According to DFT-PBE, the (10$\bar{1}$0) face of Sn$_2$CuAu in P$\bar{3}$m1, trigonal (t$_{film}$ = 7.3 Å) has a vacuum work function of 4.20 eV.
At the SCAN level, a $\mathrm{Cu_{Ge}}$ center in SnGeSeTe in Pmm2, orthorhombic (with 25% copper and -0.75% equibiaxial strain parallel to (001) in the ordered crystal's frame) shows a computed occupied-unoccupied gap of 0.000 eV.